First-principles data

compound & case & theory & remark & desorption energy of the etch product [eV] \\
\hline
InF$_{3}$ surface with (01$\bar{1}$2) orientation & reaction In(OCH3)* + 2 F* → In vacancy + InF2(OCH3)(g) at a top In atom (originally bonded to 6 F), in-plane supercell area: 1.17 nm2 & rev-vdW-DF2//r2SCAN+rVV10 & not checked against measurements & 4.46 \\
NiCl$_{2}$ surface with (10$\bar{1}$4) orientation & reaction Ni(NH3)* + 2 Cl* → Ni vacancy + NiCl2(NH3)(g) at a top Ni atom (originally bonded to 5 Cl), in-plane supercell area: 1.44 nm2 & HSE06-D3(BJ)//r2SCAN+rVV10 & not checked against measurements & 3.20 \\
ZrF$_{4}$(100) in the β phase & reaction Zr(OiPr)3* + F* → Zr vacancy + ZrF(OiPr)3(g) at a top Zr atom (originally bonded to 6 F), in-plane supercell area: 1.54 nm2 & r2SCAN+rVV10 & not checked against measurements; a state may be metastable & 4.06 \\
HfF$_{4}$ in amorphous form & reaction Hf(py)2* + 4 F* → Hf vacancy + HfF4(py)2(g) (py = pyridine) at a top Hf atom (originally bonded to 6 F), in-plane supercell area: 1.39 nm2 & HSE06-D3(BJ)//r2SCAN+rVV10 & not checked against measurements; a state may be metastable; one site of one small amorphous model & 3.33 \\
clean In$_{2}$O$_{3}$(111) slab with the bixbyite structure & reaction InCl3(NH3)2* + 3 H* (on O) → In vacancy holding 3 H + InCl3(NH3)2(g) at a top In atom (originally bonded to 5 O), in-plane supercell area: 1.78 nm2 & ωB97M-V//r2SCAN+rVV10 & not checked against measurements & 3.29 \\
fluorinated wurtzite ZnO (10$\bar{1}$0) surface with an F coverage of 11.9 nm⁻² & reaction Zn(NH3)* + 2 F* → Zn vacancy + ZnF2(NH3)(g) at a top Zn atom (originally bonded to 4 F and 1 O), in-plane supercell area: 1.34 nm2 & RPBE//r2SCAN+rVV10 & not checked against measurements; the surface is metastable, as it has a lower form & 1.16 \\
Ga$_{2}$O$_{3}$(010) (β phase, bare surface) & reaction GaCl3(py)* + 3 H* (on O) → Ga vacancy holding 3 H + GaCl3(py)(g) (py = pyridine) at a top Ga atom (originally bonded to 3 O), in-plane supercell area: 1.37 nm2 & r2SCAN+rVV10 & not checked against measurements; a state may be metastable; the surface is metastable, as it has a lower form & 3.13 \\
adsorbate-free amorphous Al$_{2}$O$_{3}$ & reaction Al(OCH3)3* + 3 H* (on O) → Al vacancy holding 3 H + Al(OCH3)3(g) at a top Al atom (originally bonded to 3 O), in-plane supercell area: 1.11 nm2 & RPBE//r2SCAN+rVV10 & not checked against measurements; one patch of a glass that a learned potential made & 2.64 \\